Computed values

1. zero-bias MIM junction of FE Hf$_{0.5}$Zr$_{0.5}$O$_2$(001) (Pca2_1) with W(110) on both sides, 6 cation layers thick, ordered alloy, bcc W strained to match the film, abrupt interfaces, single domain, polarization referenced to cubic fluorite: PBEsol with a finer k-mesh on r2SCAN+rVV10 geometries (remark: the same calculation in r2SCAN+rVV10 missed its lab check; the film is so thin that its interfaces distort its middle; includes any change in the interface's bonding) change in the electron barrier on polarization switching (pointing away from the electrode minus toward it) -0.22 eV
2. surface reaction Mo(NH$_2$)Br$_2$(ads) → Mo(HBr)(NH)Br(ads) on Mo/N-terminated β-Mo$_2$N(001): optB88-vdW//rev-vdW-DF2 (remark: the same calculation in rev-vdW-DF2 missed its lab check; only an estimate, as no saddle converged) activation barrier from the adsorbed reactant 2.15 eV
3. Si0.5Ge0.5(100)-(2×1), with one H on each dimer atom, after replacing 1.6 H per nm² by F, removal of one surface atom as SiF(g), 1.23 nm² cell: rev-vdW-DF2//r2SCAN+rVV10 (remark: not checked against measurements; an upper bound; one random arrangement of the alloy) removal energy (at the easiest site found, with any ligands taken from the surface) 5.03 eV
4. decomposition of surface-bound SiH$_3$Br to surface-bound SiH$_2$Br and hydrogen adatom on W(110): rev-vdW-DF2 (remark: this method missed its lab check; it probably has a faster way to split) activation barrier from the adsorbed reactant 0.01 eV, energy of the transition state relative to the gas-phase reactant -2.76 eV
5. EtSH adsorbed on β-Si3N4(0001) with 6.0 NH2 and 6.0 NH per nm², molecularly adsorbed at 0.67 per nm²: RPA@PBEsol//r2SCAN+rVV10 (remark: not checked against measurements) adsorption energy (negative if bound) -0.30 eV
6. amorphous ternary oxide containing gallium and zinc in a mole ratio of 5 to 1, Ga atom (neighbours O at 1.81, 1.82, 1.87 and 1.89 Å; nearest metal Ga at 3.02 Å; 5.18 Å from the defect) at an O vacancy holding one H (charge 0; as H on metal; the missing O was bonded to 3 Ga; nearest metals Ga at 1.8 Å, Ga at 1.9 Å, Ga at 2.8 Å, Ga at 2.9 Å and Zn at 3.4 Å): HSE06 on r2SCAN geometries (remark: a learned potential made the glass; the structure isn't a minimum in HSE06; this form is never the stable one in HSE06) net s spin on the atom (in its PAW sphere) 0.002 electrons, net p spin on the atom (in its PAW sphere) 0.003 electrons, net d spin on the atom (in its PAW sphere) 0.001 electrons
7. second saddle point along the reaction path for In–N bond rupture by HF in water-solvated In(OH)$_2$(H$_2$O)-NH$_2$ (cluster model for InN), 3 further explicit waters, etchant at 1 mol/L, a path on which the metal first binds the new group; at this point: In-N breaks: ωB97M-V/SMD//B3LYP-D4 In-N Wiberg bond order (bond to the leaving group) 0.08, intrinsic atomic orbital charge on the central In 1.61 e, intrinsic atomic orbital charge on the leaving N -0.84 e
8. gas-phase reaction HfCp(OH)3 → HfCp(OH)2 + OH: ωB97M(2)//PBE0-D3(BJ) (remark: not checked against measurements) bond dissociation enthalpy at 298 K 514.8 kJ/mol
9. oxygen vacancy near the SiO$_2$/Si(111) interface, at a depth of 1.0 Å in amorphous SiO$_2$ from interface 2, 2-fold coordinated by Si: HSE06 (remark: one site in one model; shallow levels aren't counted) stable charge across the gap of Si 0.00 e
10. the gas-phase abstraction NbF5 + CH3 → NbF4 + CH3F: ωB97X-D3(BJ) Nb-F distance (reacting bond in the first reactant) 1.87 Å, Nb-F Mayer bond order (reacting bond in the first reactant) 0.93, Hirshfeld charge on the Nb in the first reactant 1.16 e
11. amorphous ternary oxide containing indium and zinc in a mole ratio of 5 to 1, In atom (neighbours O at 2.03, 2.11, 2.13 and 2.18 Å; nearest metal In at 3.23 Å; 2.34 Å from the defect) at an O vacancy (charge +1; the missing O was bonded to 3 In; nearest metals In at 2.0 Å, In at 2.0 Å, In at 2.3 Å, Zn at 3.4 Å and Zn at 3.5 Å): r²SCAN (remark: not checked against measurements; a learned potential made the glass; it may ionize in a larger cell; this method's Ga and In couplings were 30 to 70% too small in two measured radicals; the isotropic part lacks core polarization; this form is never the stable one in HSE06) isotropic ¹¹⁵In hyperfine coupling 425 MHz, principal ¹¹⁵In hyperfine value (smallest in size) 416 MHz, principal ¹¹⁵In hyperfine value (middle in size) 418 MHz, principal ¹¹⁵In hyperfine value (largest in size) 441 MHz
12. non-crystalline In–Ga–Zn oxide with [In]:[Ga]:[Zn] = 1:3:6, 21 Ga atoms, defect-free, melt-quenched sample 4: r2SCAN with semicore states (remark: such values missed their lab check; a learned potential made the glass) mean size of the quadrupole coupling C_Q of ⁷¹Ga (over all) 16.5 MHz, mean size of the quadrupole coupling C_Q of ⁷¹Ga (over the 16 bonded to 4 O) 17.1 MHz, mean size of the quadrupole coupling C_Q of ⁷¹Ga (over the 5 bonded to 5 O) 14.6 MHz
13. amorphous Ga$_2$O$_3$, Ga atom (bonded to 4 O; 3.48 Å from the defect) at interstitial H (charge -1; as H on metal; nearest metals Ga at 1.6 Å, Ga at 1.7 Å, Ga at 2.5 Å, Ga at 2.6 Å and Ga at 3.2 Å): r²SCAN (remark: such values missed their lab check; a learned potential made the glass; usually not the lowest form at this charge; the sign means little, as η is near 1) quadrupole coupling C_Q of ⁷¹Ga -9.9 MHz, field-gradient asymmetry η 0.90
14. adsorption system of ZrBr$_4$ on hydroxylated Al$_2$O$_3$(0001) (α phase), 15.3 bridging OH nm^-2, molecularly adsorbed at 0.73 per nm²: r2SCAN+rVV10 net Bader charge on the adsorbate -0.10 e, vacuum level shift on adsorption 2.05 eV
15. gas-phase reaction Se(NMe2)2 → Se(NMe2) + NMe2: ωB97M-V//PBE0-D3(BJ) (remark: not checked against measurements) bond dissociation enthalpy at 298 K 178.0 kJ/mol, Gibbs energy of reaction at 298 K and 1 bar 117 kJ/mol, Gibbs energy of reaction at 500 K and 1 bar 76 kJ/mol, Gibbs energy of reaction at 700 K and 1 bar 36 kJ/mol
16. a-CaSi, melt-quench model, fixed atomic positions: LDA + Kubo-Greenwood on PBEsol geometries (remark: the same calculation in r2SCAN missed its lab check on glasses; the true value may be far higher, owing to localization; it may even be an insulator; a learned potential made the glass) residual resistivity 903 μΩ cm
17. Pd3Si-terminated Fe2P-type Pd2Si(0001) / 4 atomic planes of hcp Ru(0001) / Pd3Si-terminated Fe2P-type Pd2Si(0001) junction, stack listed bottom to top, 3:19:3 surface unit cells, maximum strain 3.3%, twist between close-packed rows of successive crystals 3° then 3°, leads aligned: LAK + Landauer transport (remark: the same calculation in r2SCAN missed its lab check on sharp joins of pure metals; an idealized interface; may not be converged; a lower structure may exist) specific resistance 3.69 fΩ m², mean electron reflection probability 64.7 %, Landauer conductance per area 0.1750 ×10¹⁵ S/m²
18. wurtzite CoO(0001) with 5.7 bridging OH per nm² (a model of cobalt's native oxide) versus amorphous HfO2 with 6.7 OH per nm², initial uptake of tetrakis(dimethylamido)hafnium after the inhibitor butanethiol (100 Pa; a layer with a one-molecule gap in each cell wherever it stays), precursor at 10 Pa: transition-state theory on HSE06-D3(BJ)//r2SCAN+rVV10 (no better than guessing on published processes) (remark: r2SCAN+rVV10 missed its lab check on sticking probabilities; first steps on ideal surfaces, not a film's selectivity; one patch of a glass that a learned potential made; the limits are for a further step that takes 1 s or no time; this approach missed its lab check on selectivity; uptake on HfO2 is rough; uptake on oxidised Co may be too low) lower limit of log10 of the uptake rate on oxidised Co over that on HfO2 (350 °C) -35.7, upper limit of log10 of the uptake rate on oxidised Co over that on HfO2 (350 °C) -34.3
19. SiO$_2$(0001) (α-quartz, 9.7 geminal silanols/nm²), C atom (bonded to H, O and 2 C) of intact adsorbed AlMe2(OiPr), at a coverage of 0.70/nm²: PBEsol ΔSCF on r2SCAN+rVV10 geometries (remark: its lab check passed, but had no case like this) core-level C 1s binding energy (from the vacuum level of the adsorbate-free surface, calibrated to one measured line) 291.57 eV
20. LuRuB2 (space group Pnma), r2SCAN structure, axes b < a < c: PBEsol + Boltzmann transport with a constant mean free path (remark: not checked against measurements) transverse orbital magnetoresistance Δρ/ρ (averaged over three axes, with field times mean free path at 100 T nm) 2.4 %, transverse orbital magnetoresistance Δρ/ρ (averaged over three axes, with field times mean free path at 1000 T nm) 62 %, longitudinal orbital magnetoresistance Δρ/ρ (averaged over three axes, with field times mean free path at 100 T nm) 1.2 %, longitudinal orbital magnetoresistance Δρ/ρ (averaged over three axes, with field times mean free path at 1000 T nm) 20 %
21. amorphous ternary oxide containing indium and gallium in a mole ratio of 1 to 1, Ga atom (bonded to 4 O; 3.72 Å from the defect) at an O vacancy (charge 0; the missing O was bonded to 1 In and 2 Ga; nearest metals Ga at 1.6 Å, In at 2.2 Å, Ga at 3.1 Å, Ga at 3.7 Å and In at 3.8 Å): r²SCAN (remark: not checked against measurements; a learned potential made the glass; with the core hole its sign may differ) initial-state Ga 1s binding-energy shift (relative to its element's mean in the defect-free film) -0.04 eV, initial-state Ga 1s binding-energy shift (relative to the same atom without the defect) 0.11 eV
22. InAl$_7$N$_8$ (indium aluminum nitride) (space group Cm), arsenic interstitial ($\mathrm{As_{i}}$), alloy with an ordered atomic arrangement: HSE06 (remark: a lower state may be missing; the guest may have taken a host atom's site; this method missed its lab check) highest stable charge 5 e
23. gaseous NiCl2(NHMe2), name: dichloro(dimethylamine)nickel: ωB97M-V//ωB97X-D3(BJ) (remark: the singlet is spin-contaminated, so the true gap may differ much) electronic energy of the singlet relative to the triplet 0.44 eV
24. MnP-type NiSi(010) with one adsorbed Ta atom per cell, 114 Å² surface cell: r2SCAN + Boltzmann transport (remark: this method missed its lab check on pure metals) diffuseness 1 - p of electron scattering (share of drift momentum lost, 0 if specular) 0.914, added resistivity times thickness per surface of a thick film (averaged over current directions) 19.82 μΩ cm nm, added resistivity times thickness per surface of a thick film (current along [100]) 15.10 μΩ cm nm, added resistivity times thickness per surface of a thick film (current along [001]) 24.53 μΩ cm nm, diffuse-scattering cross-section per defect 59.3 Å², rise in resistivity times thickness over the clean surface's, scaled to one defect per nm² 12.85 μΩ cm nm
25. NbBe$_{12}$ intermetallic (space group I4/mmm), r2SCAN-relaxed structure: LAK + Boltzmann transport with a constant relaxation time (remark: the same calculation in r2SCAN missed its lab check on Hall coefficients for a constant mean free path) ordinary weak-field Hall coefficient at 295 K (negative if electron-like) (field along a) 4.55 ×10⁻¹⁰ m³/C, ordinary weak-field Hall coefficient at 295 K (negative if electron-like) (field along c) 9.23 ×10⁻¹⁰ m³/C, ordinary weak-field Hall coefficient at 295 K (negative if electron-like) (averaged over directions) 6.11 ×10⁻¹⁰ m³/C
26. zircon-type ZrSiO$_4$, nitrogen atom occupying an oxygen lattice site ($\mathrm{N_{O}}$), charge 0, spin 1/2, about Cs symmetry, nucleus: Zr with 7 O at 2.12 to 2.30 Å and 1 N at 2.19 Å, 2.19 Å from the atom with the most spin: r2SCAN on HSE06 geometries (remark: the isotropic part lacks core polarization; in a test radical the isotropic part was over 25% off the all-electron value) axial ⁹¹Zr hyperfine coupling b (A∥ = a + 2b) -0.99 MHz
27. Ru(0001), with a full layer of H in fcc hollows, F atom (bonded to Ru of the surface) of adsorbed atomic F, coverage 0.99 per nm²: r2SCAN ΔSCF on r2SCAN+rVV10 geometries (remark: its lab check passed, but had no case like this; at best metastable, as a reacted form is lower) core-level F 1s binding energy (from the Fermi level, calibrated to one measured line) 681.37 eV
28. the gas-phase dissociative electron attachment e⁻ + CF3CHFCHF2 → CF3CHF⁻ + CHF2, parent molecule: 1,1,1,2,3,3-hexafluoropropane: B2GP-PLYP-D3(BJ)//ωB97X-D3(BJ) (remark: not checked against measurements) thermochemical threshold energy at 0 K 2.37 eV
29. gaseous ZrF, name: zirconium monofluoride: B2GP-PLYP-D3(BJ)//ωB97X-D3(BJ) (remark: not checked against measurements; spin-contaminated) anion vertical detachment energy 0.82 eV
30. substitutional Cl at the O site in low-density amorphous InGaZnO$_4$ (ρ = 5.53 g/cm³), nearest neighbors of the original O atom: Ga (1.86 Å), Zn (1.94 Å), In (2.32 Å), In (2.40 Å), E$_F$ = E$_C$, vs. ½Cl$_2$ and ½O$_2$: HSE06 (remark: a learned potential made the glass; not checked against measurements; one site in one model; a lower form of another sort isn't counted) formation energy (charge +1) 2.13 eV
31. decomposition of surface-bound MoOCl$_3$ to surface-bound MoOCl$_2$ and chlorine adatom on Mo(321): optB88-vdW//rev-vdW-DF2 (remark: this method puts whole depositions too far uphill) reaction energy (each species adsorbed separately) -0.77 eV
32. the reaction CH2C* → CH2* + C* on Si/Ti-terminated C54-TiSi2(131) (axes a < b < c): optB88-vdW//rev-vdW-DF2 (remark: the same calculation in rev-vdW-DF2 missed its lab check) activation barrier from the adsorbed reactant 1.63 eV